DFT results

| Compound | System | Method | Remark | r(W-H) [Å] | Shortest W–W bond length [Å] | W-W bond length (max) [Å] |
|---|---|---|---|---|---|---|
| bare W(110) | surface W atom (bonded to H and 10 W; level with the adsorbate-free surface's top heavy atom; one of 2 alike) beside the adsorbed product of the step OH* → O* + H* (earlier: OH is adsorbed alone), coverage 0.88 per nm² | r²SCAN+rVV10 | the product may have lower forms | 2.06 | 2.65 | 3.19 |